{"compound": "paraguanajuatite (Bi2Se3)", "system": "silicon in an interstitial position (Si_i)", "method": "HSE06 hybrid DFT", "nearest-neighbour distance d_NN of Si (neighbour: Se), charge +4 [Å]": 2.25, "nearest-neighbour distance d_NN of Si (neighbour: Se), charge +2 [Å]": 2.31}